Calculated properties

| Crystal | System | Method | Remark | Hf-Cl distance at the transition state (a bond that the reaction forms) [Å] | O-H distance at the transition state (a bond that the reaction forms) [Å] | N-H distance at the transition state (a bond that the reaction forms) [Å] | Cl-H distance at the transition state (a bond that the reaction breaks) [Å] | O-H distance at the transition state (a bond that the reaction breaks) [Å] | N-Hf distance at the transition state (a bond that the reaction breaks, shorter of two) [Å] |
|---|---|---|---|---|---|---|---|---|---|
| aminated monoclinic HfO<sub>2</sub>(001) surface carrying 3.8 μ-NH<sub>2</sub> and 3.8 μ-OH groups per nm² | etch step *Hf + *NH2 + HCl(g) + H2O(g) → *Hf-Cl + H2O(g) + NH3(g) (HCl turning NH2 into NH3, with H2O as the proton's relay), simulation cell with a 1.06 nm² cross-section parallel to the surface | r²SCAN+rVV10 | the surface is metastable, as it has a lower form | 3.09 | 1.37 | 1.93 | 1.43 | 0.99 | 2.24 |